formula	symmetry	theory	result
GaCu<sub>2</sub>Mg<sub>3</sub>Ca<sub>2</sub>	Cm, #8	r2SCAN	atomic volume 22 Å³ per atom
Sn<sub>2</sub>Al<sub>2</sub>Se<sub>5</sub>	C2/m, #12	r2SCAN+rVV10	m*<sub>DOS</sub> (electrons) 0.82 m_e; effective density of states in the conduction band at 300 K 1.9e+19 cm^-3; spacing of the two lowest CBs 0.85 eV; effective mass of holes 0.90 m_e; m<sub>dh</sub>* 2.4 m_e; effective density of states in the valence band at 300 K 9.4e+19 cm^-3
Pm<sub>2</sub>NdCe<sub>3</sub>N<sub>6</sub>	C2/m, #12	r2SCAN	average Bader volume of Ce 17.7 Å3; average Bader volume of Nd 17.9 Å3; average Bader volume of Pm 17.4 Å3; average Bader volume of N 15.3 Å3
HfLaSbO<sub>6</sub>	P312, #149	r2SCAN	m*<sub>DOS</sub> (electrons) 0.57 m_e; effective density of states in the conduction band at 300 K 1.1e+19 cm^-3; spacing of the two lowest CBs 1.54 eV; effective mass of holes 8.0 m_e; m<sub>dh</sub>* 20 m_e; effective density of states in the valence band at 300 K 2.2e+21 cm^-3